Computed values

Formula & Space group & Functional & Incompressibility [GPa] \\
\hline
IrSi$_{2}$ & #58 & MACE-MPA-0 (machine-learned potential) & 171 \\
CdCuAgSiS$_{4}$ & #82 & DFT-HSE06 & 67 \\
CuAuZr & #187 & EAM (force field) & 120 \\
BiSbSiO$_{5}$ & #8 & DFT-PBEsol & 72 \\
IrCu2 & C2/m & SevenNet-0 (machine-learned potential) & 195 \\
In$_{2}$NiIrMg$_{4}$ & #187 & MACE-MPA-0 (machine-learned potential) & 68 \\
Al$_{3}$PAsSb & #21 & PET-OMat-S (machine-learned potential) & 64 \\
ZnCdMg$_{2}$Te$_{4}$ & #115 & LDA+U & 44 \\
Pb$_{6}$SiO$_{8}$ & #216 & DFT-PBEsol & 36 \\
CoW$_{2}$Ta$_{3}$ & #123 & DFT-HSE06 & 250 \\
PtPdW & #63 & DFT-PBEsol & 298 \\
TaNaCs$_{2}$Se$_{4}$ & #121 & vdW-DF3-opt1 & 18 \\
Na$_{2}$KCsTe$_{2}$ & #99 & DFT-PBEsol & 17 \\
AlGaZnS$_{3}$O & #1 & DFT-PBEsol & 60 \\
ZrTiBa$_{2}$O$_{6}$ & #38 & DFT-PBEsol & 140 \\
Sr$_{2}$RbCsAs$_{2}$ & #99 & DFT-PBEsol & 19 \\
InAl5P6 & R3 & PET-OMat-S (machine-learned potential) & 77 \\
CdSrSi & #119 & DFT-PBEsol & 50 \\
Zn$_{5}$Pt$_{3}$ & #65 & MACE-MPA-0 (machine-learned potential) & 140 \\
AuTi$_{2}$B$_{2}$ & #65 & DFT-PBEsol & 209 \\
Ga$_{2}$Au$_{2}$YSr & #164 & DFT-PBEsol & 68 \\
Al$_{8}$NiSc$_{2}$ & #123 & MACE-MPA-0 (machine-learned potential) & 102 \\
SnIrSe & #14 & SevenNet-0+D3(BJ) (machine-learned potential) & 126 \\
Sc2SeS & P63/mmc & MACE-MPA-0 (machine-learned potential) & 82 \\